First-principles data

* AgCN (space group R3m, rhombohedral): vdW-DF-C09 calculated minimum direct band gap 2.982 eV
* NiPdSi2 (space group Pmc2_1, orthorhombic): MACE-MPA-0 (machine-learned potential) formation energy from the elements -0.52 eV per atom
* TaRh (space group R-3m, rhombohedral): r2SCAN formation energy from the elements -0.20 eV per atom
* NbTaCo3Ir (space group R3m, rhombohedral): LDA calculated E_g 0.00 eV